First-principles data

r2SCAN meta-GGA run on ZnSiSb2 (space group I-42d) finished: harmonic average of the effective mass of holes over crystal directions = 0.124 m_0, max. Γ phonon freq. (computed cell) = 341.3 cm⁻¹
r2SCAN meta-GGA run on Cs4Br2IClF4 (space group No. 38) (remark: doubtful) finished: harmonic average of the effective mass of holes over crystal directions = 3.025 m_0
r²SCAN+rVV10 run on Ba4Li3AgAs4 (space group No. 44) finished: harmonic average of the effective mass of holes over crystal directions = 0.288 m_0
DFT-LDA run on Pb6STe5 (space group P-3m1) finished: harmonic average of the effective mass of holes over crystal directions = 0.078 m_0, VRH shear modulus G = 31.53 GPa, aggregate Young's modulus Y (VRH) = 78.44 GPa, C11 = 91.46 GPa, C12 = 23.82 GPa
r2SCAN meta-GGA run on SbInO3 (space group Pna21) finished: harmonic average of the effective mass of holes over crystal directions = 1.661 m_0
TASK run on GeSi11 (space group No. 115) finished: harmonic average of the effective mass of holes over crystal directions = 0.202 m_0
optB88-vdW run on MgCd3As8 (space group No. 21) finished: harmonic average of the effective mass of holes over crystal directions = 0.222 m_0
r2SCAN meta-GGA run on RbNa2H3 (space group No. 71) finished: harmonic average of the effective mass of holes over crystal directions = 1.746 m_0